Calculations on the reaction O-H* + InMe3 → O-InMe2* + CH4 (first ligand exchange) on dimerized silicon (100)-(2×1) whose dimers each carry one hydrogen atom and one OH group, the latter always on the same side of the row (computational cell spanning 1.18 nm^2) with HSE06-D3(BJ)//r2SCAN+rVV10 with a ωB97M-V cluster correction (remark: not checked against measurements) yield an adsorption energy before reaction (negative if bound) of -0.96 eV, a reaction energy (from the separated reactants to the separated products) of -1.81 eV, a reaction energy (from the separated reactants to the adsorbed products, before desorption) of -1.97 eV and a desorption energy of the gaseous product of 0.16 eV. With r2SCAN+rVV10, we obtain for the etch step (*O)3Si(OH) + HCl(g) → (*O)3SiCl + H2O(g) (HCl replacing OH) on amorphous SiO2 with 1.4 free OH per nm² (at the Si that starts bonded to O at 1.62, O at 1.63, O at 1.65 and O at 1.66 Å, whose 1.62 Å bond breaks, 1.45 nm² cell) (remark: not checked against measurements; one patch of a glass that a learned potential made; one site of one small amorphous model; the surface is metastable, as it has a lower form) an adsorption energy before reaction (negative if bound) of -0.38 eV, a reaction energy (from the separated reactants to the separated products) of 0.15 eV, a reaction energy (from the separated reactants to the adsorbed products, before desorption) of -0.08 eV and a desorption energy of the gaseous product of 0.23 eV.